Calculated properties

PBEsol on HSE06 geometries predicts that yttrium on the zirconium site (Y_Zr) in monoclinic ZrO2 (P21/c) (charge 0, spin 1/2, about C1 symmetry, nucleus: O with 2 Zr at 2.00 to 2.12 Å and 1 Y at 2.17 Å, 2.89 Å from the atom with the most spin) (remark: a lower, rearranged state exists) has a ¹⁷O isotropic hyperfine coupling constant of -4.39 MHz, an anisotropic ¹⁷O hyperfine coupling constant b (A∥ = a + 2b) of -8.97 MHz, a ¹⁷O C_Q of -1.13 MHz and a net unpaired spin inside the atomic Voronoi polyhedron of 0.058 electrons. DD-PBE0 on HSE06 geometries predicts that the carbon-magnesium pair (C_O–Mg_Hf) in ordered Hf0.5Zr0.5O2 (Pc) (polar orthorhombic phase, Hf and Zr in alternate (001) planes, charge +1, spin 1/2, on the O site with 2 Hf and 1 Zr at a mean 2.11 Å, about C1 symmetry, nucleus: O with 1 C at 1.41 Å, 2 Zr at 2.17 to 2.34 Å and 1 Mg at 2.31 Å, 1.41 Å from the atom with the most spin) (remark: this charge is never the stable one) has a ¹⁷O isotropic hyperfine coupling constant of -10.6 MHz, an anisotropic ¹⁷O hyperfine coupling constant b (A∥ = a + 2b) of -13.8 MHz, a ¹⁷O C_Q of -7.59 MHz and a net unpaired spin inside the atomic Voronoi polyhedron of 0.080 electrons. DD-PBE0 on HSE06 geometries predicts that B on Mg's site next to a vacancy of Mg in MgO (Fm-3m) (charge 0, spin 1/2, about Cs symmetry, nucleus: O with 5 Mg at 2.02 to 2.07 Å, 3.06 Å from the atom with the most spin, mean of 2 alike) (remark: HSE06, which gave the structure, may spread the hole too far) has a ¹⁷O isotropic hyperfine coupling constant of -4.04 MHz, an anisotropic ¹⁷O hyperfine coupling constant b (A∥ = a + 2b) of -4.57 MHz, a ¹⁷O C_Q of 1.02 MHz and a net unpaired spin inside the atomic Voronoi polyhedron of 0.025 electrons. HSE06 gives osmium on the hafnium site (Os_Hf) in monoclinic HfO2 (charge +2, spin 1, about C1 symmetry, nucleus: O with 1 Os at 1.88 Å and 2 Hf at 2.22 to 2.26 Å, 1.88 Å from the atom with the most spin) a ¹⁷O isotropic hyperfine coupling constant of -8.20 MHz, an anisotropic ¹⁷O hyperfine coupling constant b (A∥ = a + 2b) of -8.71 MHz, a ¹⁷O C_Q of -5.46 MHz, an asymmetry parameter η of 0.35, a net unpaired spin inside the atomic Voronoi polyhedron of 0.146 electrons and a l = 0 projected spin population in the atom's PAW sphere of 0.003 electrons. DD-PBE0 on HSE06 geometries gives Mn on La's site in hexagonal La2O3 (P-3m1) (charge +2, spin 1, about C3v symmetry, nucleus: O with 1 Mn at 1.73 Å and 3 La at 2.46 Å, 1.73 Å from the atom with the most spin) a ¹⁷O isotropic hyperfine coupling constant of -3.63 MHz, an anisotropic ¹⁷O hyperfine coupling constant b (A∥ = a + 2b) of 7.56 MHz, a ¹⁷O C_Q of -6.40 MHz and a net unpaired spin inside the atomic Voronoi polyhedron of 0.053 electrons. HSE06 predicts that the carbon-tin pair (C_O–Sn_In) in bixbyite In2O3 (charge 0, spin 1/2, on the In site with 6 O at a mean 2.18 Å, about C1 symmetry, nucleus: O with 4 In at 2.12 to 2.32 Å, 2.98 Å from the atom with the most spin) has a ¹⁷O isotropic hyperfine coupling constant of -19.7 MHz, an anisotropic ¹⁷O hyperfine coupling constant b (A∥ = a + 2b) of -8.23 MHz, a ¹⁷O C_Q of 3.17 MHz, an asymmetry parameter η of 0.48, a net unpaired spin inside the atomic Voronoi polyhedron of 0.045 electrons and a l = 0 projected spin population in the atom's PAW sphere of 0.003 electrons. HSE06 gives the nitrogen-zinc pair (N_O–Zn_Al) in α-Al2O3 (charge 0, spin 1, about C1 symmetry, nucleus: O with 4 Al at 1.86 to 1.99 Å, 2.61 Å from the atom with the most spin) a ¹⁷O isotropic hyperfine coupling constant of -5.82 MHz, an anisotropic ¹⁷O hyperfine coupling constant b (A∥ = a + 2b) of -4.41 MHz, a ¹⁷O C_Q of 2.03 MHz, an asymmetry parameter η of 0.41, a net unpaired spin inside the atomic Voronoi polyhedron of 0.046 electrons and a l = 0 projected spin population in the atom's PAW sphere of 0.002 electrons. r²SCAN on HSE06 geometries gives the carbon-sodium pair (C_O–Na_i) in quartz (SiO2) (P3221) (charge 0, spin 1/2, about C1 symmetry, nucleus: O with 2 Si at 1.61 to 1.62 Å, 2.79 Å from the atom with the most spin) (remark: in a test radical the isotropic part was over 25% off the all-electron value) a ¹⁷O isotropic hyperfine coupling constant of -5.05 MHz and an anisotropic ¹⁷O hyperfine coupling constant b (A∥ = a + 2b) of -5.60 MHz.